olivine-type calcium thiosilicate, S interstitial (S_i), at the defect's most favorable μ limit; r2SCAN with HSE06 band edges; formation energy with the Fermi level at midgap 0.95 eV
(010)-oriented CoNiBi2O6 surface (P21/c, #14), O-terminated, with O and Bi beneath; r²SCAN; on-site magnetic moment μ of the outermost Ni atoms 1.52 μB
C4H5CdClN2O3 (P21/c); r2SCAN+rVV10; layer exfoliation energy 28.5 meV/Å²; energy cost per atom of exfoliating a layer 50 meV atom⁻¹; monolayer ionization energy 6.69 eV; 1L electron affinity 2.09 eV
La3Ir0.625Nb0.375O7 (Cmcm, #63), chemically disordered alloy; r²SCAN; site-averaged size of the atomic-sphere spin moment on iridium 0.79 μB; site-averaged size of the atomic-sphere spin moment on oxygen 0.05 μB
TmOI (thulium oxyiodide) (P4/nmm, #129), O interstitial (O_i); HSE06 (remark: further charges may be stable; 4f levels left out); transition level ε(0/−2) measured from the VBM 2.58 eV; transition level ε(0/−2) measured down from the CBM 1.69 eV
PtFeTe4 (P2/m, #10); r2SCAN+rVV10; calculated band gap 0.00 eV
SnLa2S5 (Pbam, #55), La vacancy (V_La), at the defect's most favorable μ limit; r2SCAN with HSE06 band edges; formation energy with the Fermi level at midgap 1.43 eV
Zn4SeS3 (P-43m, #215); r²SCAN; E_f -0.94 eV atom⁻¹
tetragonal barium molybdate, Ta-on-Mo substitution (Ta_Mo), at the defect's most favorable μ limit; r2SCAN with HSE06 band edges (remark: further charges may be stable); formation energy with the Fermi level at midgap 1.25 eV
BaAlNbO5 (C2/c), O vacancy, site 8f at 0.2 0.43 0.9; DD-RSH-CAM (remark: further charges may be stable); transition level ε(+2/+1) measured from the VBM 4.75 eV; transition level ε(+2/+1) measured down from the CBM 1.12 eV
Ca2Pd6Ge (C2/m), (110) surface, ending in Pd over Ca; r²SCAN; tensile surface stress τ averaged over in-plane directions 1.0 N/m
(0001)-oriented W3Y2Ba6O18 surface (R-3m, #166), Ba-terminated, with 3 O beneath, from the bulk band edges; r²SCAN; VBM depth below vacuum 5.01 eV
TlCd(NO2)3 (R3), O vacancy, site 9b at 0.11 0.38 0.43; DD-RSH-CAM; transition level ε(+2/+1) measured from the VBM 0.18 eV; transition level ε(+2/+1) measured down from the CBM 5.74 eV; transition level ε(+1/0) measured from the VBM 2.78 eV; transition level ε(+1/0) measured down from the CBM 3.15 eV; transition level ε(0/−1) measured from the VBM 4.67 eV; transition level ε(0/−1) measured down from the CBM 1.25 eV
La2MoO6 (I41/acd), Zr on La's site; r2SCAN with HSE06 band edges (remark: further charges may be stable); N_unpaired (q = +1) 0.00; N_unpaired (q = 0) 1
Mg2Te3O8 (C2/c), (100) surface, ending in half a plane of O over half a plane of Te, half a plane of O and O; r²SCAN; E_surf 0.54 J m-2
(001)-oriented Cu2Er2O5 surface (Pna21, #33), terminated by a half-occupied layer of O, with Cu beneath, from the bulk band edges; r²SCAN (remark: 4f levels left out); EA 4.35 eV